wurtzite GaN (space group P63mc), interstitial Ta, net spin 1 μB at charge +4 and 0 μB at charge +3, in a metastable form at charge +4
functional: DD-r²SCAN
remark: the same atoms are lower as another defect; an unsure charge correction; such barriers missed their lab check, and real ones can be far lower
Marcus capture barrier (electron capture at charge +4): 1.28 eV
classical capture barrier from the configuration-coordinate curves (hole capture at charge +3): 0.02 eV
Marcus capture barrier (hole capture at charge +3): 0.01 eV

HZO (HfZrO4) (space group Pc), complex formed by Al on the Zr site and H in an interstitial position (Al_Zr–H_i), polar orthorhombic phase, Hf and Zr in alternate (001) planes, charge -1, spin 1/2, about C1 symmetry, nucleus: Zr with 7 O at 2.09 to 2.48 Å, with the most spin
functional: DFT-HSE06
remark: hardly checked against measurements for such a metal; this charge is never the stable one; much of the isotropic part may be the PAW potential's error; the isotropic part is numerically unsure by about 3 MHz; the orbital term is left out, and may be large; the isotropic part lacks core polarization
isotropic ⁹¹Zr hyperfine coupling a: 72.5 MHz

tungsten diselenide (WSe2), primary W recoil, 2H polytype, bonded to 6 Se, 150-atom cell at 0 K, at r2SCAN+rVV10's lattice, kicked about 3° off [0001], 48° from pointing at a bonded neighbour, on a line that passes 0.2 Å from the Se atom 4.9 Å ahead, one trajectory after a recoil of 17.2 eV
functional: r²SCAN molecular dynamics
distance of the struck atom from its site (at 10.65 fs): 0.44 Å
distance of the struck atom from its site (at 13.51 fs): 0.55 Å
distance of the struck atom from its site (at 19.72 fs): 0.77 Å
distance of the struck atom from its site (at 31.16 fs): 1.09 Å
distance of the struck atom from its site (at 45.78 fs): 1.38 Å
distance of the struck atom from its site (at 67.23 fs): 1.68 Å

CHNH* → HCN* + H* on Pt(111)
functional: optB88-vdW//rev-vdW-DF2
remark: the same calculation in rev-vdW-DF2 missed its lab check
activation barrier from the adsorbed reactant: 1.37 eV

amorphous ternary oxide containing indium and gallium in a mole ratio of 1 to 5, O atom (of those within 4 Å) whose 1s level changes most at an O vacancy (charge +2)
functional: LAK ΔSCF on r²SCAN geometries
remark: not checked against measurements; a learned potential made the glass; without the cell's charged background, about 0.2 eV higher per unit of positive charge; some sites aren't minima in HSE06; most sites include a lasting rearrangement of the glass
core-level O 1s binding-energy shift (relative to its element's mean in the defect-free film, mean over the 6 sites where it's bonded to 1 In and 2 Ga): 0.27 eV

a-In–Ga–Zn–O with cation ratio In:Ga:Zn = 2:3:1, In atom (bonded to 6 O at 2.06 to 2.37 Å), defect-free, quenched sample 3
functional: HSE06 on r²SCAN geometries
remark: such values missed their lab check, which had only other elements; a learned potential made the glass; the sign means little, as η is near 1
quadrupole coupling C_Q of ¹¹⁵In: -217 MHz

α-gallium(III) oxide, As on the O site (AsO), charge +5, As relaxed off the site, like an interstitial beside a vacancy, no free-carrier scattering, averaged over directions
functional: HSE06 (partly with r²SCAN force constants) + T-matrix and Boltzmann transport
remark: the same calculation in r2SCAN missed its lab check on dopants that give free carriers; the defect's scattering is probably a little low; rough, as a distortion around the defect is nearly unstable
threshold defect concentration (lowering the lattice thermal conductivity at 300 K by 10%): 8.3e+18 cm⁻³
threshold defect concentration (lowering the lattice thermal conductivity at 300 K by 50%): 1.2e+20 cm⁻³

Mo_Co substitutional defect at the coincidence interface of CoSi2(111) terminated by Si and two graphene layers, substituting for Co 0.5 Å from the interface plane, one solute atom per 1.10 nm², matched at 3:7 surface cells, rotated by 10.9°, graphene strained by 0.1% and 0.1%
functional: r²SCAN+rVV10
remark: not checked against measurements; an idealized interface, with no sites tried inside the graphene; the boundary rebuilt around the solute; the solute relaxes over 1 Å off that site
segregation energy from its most stable form, off the lattice sites beside an empty Co site, in bulk CoSi2 (negative if bound): -1.29 eV

a-In–Ga–Zn–O with cation ratio In:Ga:Zn = 1:3:6, Ga atom (bonded to 4 O; 3.51 Å from the defect) at an O vacancy holding one H (charge +1; as H on metal; the missing O was bonded to 1 In, 1 Ga and 2 Zn; nearest metals Zn at 1.9 Å, Zn at 2.0 Å, Ga at 2.4 Å, In at 2.4 Å and Zn at 2.9 Å)
functional: HSE06 on r²SCAN geometries
remark: such values missed their lab check; a learned potential made the glass; the sign means little, as η is near 1
quadrupole coupling C_Q of ⁷¹Ga: -11.2 MHz

nickel disilicide (NiSi2) (space group Fm-3m), vacancy-mediated Fe diffusion, on Ni's site, paired with a vacancy of Ni
functional: RPBE on r²SCAN geometries
remark: not checked against measurements
solute-vacancy binding energy (positive if they attract): -0.02 eV

rutile titania, Fe on the Ti site (FeTi), net spin 4 μB at charge 0 and 5 μB at charge -1
functional: DFT-HSE06
remark: depends on the cell's size; the host also self-traps holes; from an extrapolated curve; such barriers missed their lab check, and real ones can be far lower
classical capture barrier from the configuration-coordinate curves (hole capture at charge -1): 0.06 eV
Marcus capture barrier (hole capture at charge -1): 0.07 eV

pristine (110) face of RuAl, ordered monolayer of C6H6O (R-OH → RO* + ½ H2, R = phenyl), 3.19 molecules per nm², 2 per cell
functional: r²SCAN+rVV10 on rev-vdW-DF2 geometries
remark: not checked against measurements; r2SCAN+rVV10's magnetism here may be an artefact
work function of the uncoated surface: 4.82 eV

reaction Cu(hfac)(cod)* → Cu(cod)* + hfac* on Al-terminated θ-CuAl2(001) precovered with 1.6 hfac per nm², 1.83 nm² cell, cod: 1,5-cyclooctadiene, hfac: hexafluoroacetylacetonate
functional: harmonic transition-state theory on RPBE//rev-vdW-DF2
remark: the surface itself rearranges; the layer rearranges into a higher form than its reference, and a lower one may exist; an adsorbed state may be short-lived; it may split as it lands; the barrier may be far too high, as the path may not begin at the reactant's lowest pose; may be too fast, as any rise to the separated fragments isn't counted; the reactant is unbound in this method, so this means little
log10 of the forward rate constant in s⁻¹ (200 °C): 5.1
log10 of the forward rate constant in s⁻¹ (300 °C): 6.6
log10 of the forward rate constant in s⁻¹ (400 °C): 7.6

hydroxylated α-cristobalite SiO2(101) (single silanols, 4.9 OH/nm²), reaction O-SiH3* + O → O-SiH2* + OH (hydrogen abstraction by a radical; following O-H* + SiH3(NiPr2) → O-SiH3* + HNiPr2; the grafted Si is bonded to one O of the surface), 1.63 nm² cell
functional: HSE06-D3(BJ)//r²SCAN+rVV10
remark: not checked against measurements; its electronic state is in doubt; no saddle was found
overall barrier (largest rise from any state to a later one, desorption included): 0.41 eV

near-interface N vacancy complexed with 2 H atoms for Si3N4 on the polar faces of GaN, 1.4 Å into the GaN from interface 1, the Ga face, (0001), of GaN against Si3N4
functional: HISS
remark: one site in one model; the passivant doesn't stay bonded at the defect; its depth differs with its charge; the same calculation in HSE06 missed its lab check
transition level above valence band of GaN (+3/+1): 2.35 eV

germanium-I, Co in an interstitial position (Co_i), charge +1, 2 unpaired electrons, no free-carrier scattering, 1e20 defects/cm³, 300 K, relaxation-time approximation
functional: r²SCAN + T-matrix and Boltzmann transport
remark: this method missed its lab check on dopants that give free carriers; leaves out scattering by the defect's spin or reorientation
phonon frequency (below which 50% of the heat is carried): 1.3 THz
phonon mean free path (below which 50% of the heat is carried): 550 nm

(111) face of bare iridium, ordered monolayer of the phosphonic acid C6H2F5O3P (R-PO(OH)2 → RPO3H* + ½ H2, R = pentafluorophenyl), 3.14 molecules per nm², 2 per cell
functional: r²SCAN+rVV10 on rev-vdW-DF2 geometries
remark: this kind of calculation missed its lab check; such changes were mostly too negative
change in work function on coating: -0.93 eV

extra carbon atom in an interstitial position near the Al2O3/SiC(0001) boundary (4H polytype), 1.7 Å into the amorphous Al2O3 from interface 2, the C face, (000-1), of 4H-SiC against Al2O3, bonded to 1 Al + 2 O at charge 0, bonded to 2 Al + 1 O at charge -4
functional: DFT-HSE06
remark: one site in one model; the glass itself may hold the carrier; includes a wider rearrangement of the stack; involves a charge that breaks a bond of the interface's own; the defect moves or rebonds away from this site; not converged with the cell's size; this method missed its lab check; includes rebonding
mass-weighted displacement ΔQ between the charge states (-2/-4): 18.0 amu^½ Å

amorphous In-Ga-Zn oxide (In:Ga:Zn = 4:1:1), O atom (bonded to 2 In and 1 Ga; 3.36 Å from the defect) at an O vacancy holding one H (charge -1; as H on metal; the missing O was bonded to 4 In; nearest metals In at 1.8 Å, In at 2.1 Å, In at 2.5 Å, In at 2.5 Å and Ga at 3.4 Å)
functional: DFT-r2SCAN
remark: such values missed their lab check; a learned potential made the glass; it may ionize in a larger cell; metals trap two of the electrons, and in HSE06 such forms are almost never as stable as charge +1
quadrupole coupling C_Q of ¹⁷O: 4.54 MHz
field-gradient asymmetry η: 0.14

m-zirconium dioxide, Sb on the Zr site (SbZr), charge +1, no free-carrier scattering, averaged over directions
functional: HSE06 (partly with r²SCAN force constants) + T-matrix and Boltzmann transport
remark: the same calculation in r2SCAN missed its lab check on dopants that give free carriers; the defect's scattering is probably a little low; the host's anharmonic force constants fit less well than usual
lattice thermal conductivity at 300 K (1e21 defects/cm³): 5.80 W/(m K)

amorphous Ga-Zn oxide (Ga:Zn = 2:1), O atom (bonded to 2 Ga and 1 Zn; 2.78 Å from the defect) at an O vacancy holding two H (charge 0; as two H on metals; the missing O was bonded to 2 Ga and 1 Zn; nearest metals Ga at 2.0 Å, Zn at 2.0 Å, Ga at 2.3 Å, Ga at 3.2 Å and Ga at 3.2 Å)
functional: DFT-r2SCAN
remark: such values missed their lab check; a learned potential made the glass
quadrupole coupling C_Q of ¹⁷O: 4.73 MHz
field-gradient asymmetry η: 0.13

IGZO (InGaZnO4) (space group P2/m), complex formed by Li on the Zn site and W on the In site (LiZn–WIn), Ga and Zn ordered in rows, charge 0, spin 1, on the In site with 6 O at a mean 2.19 Å, about C1 symmetry, nucleus: Li with 4 O at 1.96 to 2.05 Å, part of the defect, 3.51 Å from the atom with the most spin
functional: r²SCAN on HSE06 geometries
remark: sensitive to the k-mesh
isotropic ⁷Li hyperfine coupling a: 0.16 MHz
axial ⁷Li hyperfine coupling b (A∥ = a + 2b): 0.66 MHz
quadrupole coupling eQVzz/h of ⁷Li: -0.08 MHz
net spin on the atom (in its Voronoi cell): 0.001 electrons

hydroxylated α-Al2O3(0001), with 15.3 bridging OH per nm², C atom (in C5H5Co; bonded to H, 2 C and Co; one of 5 alike) of the adsorbed product of the step O-H* + CoCp2 → O-Co(C5H5)* + CpH, coverage 0.73 per nm²
functional: PBEsol ΔSCF on r²SCAN+rVV10 geometries
remark: its lab check passed, but had no case like this; the program warned about the relaxation's electronic state; the product may have lower forms
core-level C 1s binding energy (from the vacuum level of the adsorbate-free surface, calibrated to one measured line): 288.40 eV

amorphous In-Ga-Zn oxide (In:Ga:Zn = 4:2:3), In atom (bonded to 4 O; to 5 O without the defect; 2.28 Å from the defect) at an O vacancy with one H 2.2 Å away (charge -1; as H on metal; the missing O was bonded to 2 In and 2 Ga; the metals nearest to the vacant site are In at 1.5 Å, Zn at 1.7 Å, In at 2.3 Å, Ga at 2.8 Å and Ga at 3.7 Å)
functional: LAK on r²SCAN geometries
remark: such values missed their lab check, which had only other elements; a learned potential made the glass; metals trap two of the electrons, and in HSE06 such forms are almost never as stable as charge +1
quadrupole coupling C_Q of ¹¹⁵In: -204 MHz